When interstitial Ni in NiSi2 [Fm-3m] is calculated with RPBE + dilute-defect thermodynamics (remark: not checked against measurements; the real crystal may never be dilute in its defects), the low-temperature effective formation energy at exact stoichiometry is 2.22 eV.
When Al vacancy in Al3Sc [Pm-3m] is calculated with PBEsol + dilute-defect thermodynamics (remark: not checked against measurements), the low-temperature effective formation energy at exact stoichiometry is 1.27 eV.
We ran RPBE + dilute-defect thermodynamics on a vacancy on the Ru sublattice in RuSi [Pm-3m, no. 221] (remark: not checked against measurements) and found that its low-temperature effective formation energy at exact stoichiometry is 0.62 eV.
When a vacancy on the Ti sublattice in TiSi [Pnma, no. 62] is calculated with PBEsol + dilute-defect thermodynamics (remark: not checked against measurements), the low-temperature effective formation energy at exact stoichiometry is 2.35 eV.
We ran RPBE + dilute-defect thermodynamics on Si on Ni's site in Ni2Si [Pnma] (the 4c Ni site whose nearest neighbor is Si at 2.32 Å) (remark: not checked against measurements) and found that its low-temperature effective formation energy at exact stoichiometry is 2.23 eV.
We ran r²SCAN + dilute-defect thermodynamics on Pt vacancy in PtAl2 [Fm-3m] (remark: not checked against measurements) and found that its low-temperature effective formation energy at exact stoichiometry is 1.86 eV.
When interstitial Al in Al3Pd2 [P-3m1, no. 164] is calculated with RPBE + dilute-defect thermodynamics (remark: not checked against measurements), the low-temperature effective formation energy at exact stoichiometry is 0.65 eV.
When V on Si's site in VSi2 [P6222] is calculated with PBEsol + dilute-defect thermodynamics (remark: not checked against measurements), the low-temperature effective formation energy at exact stoichiometry is 2.13 eV.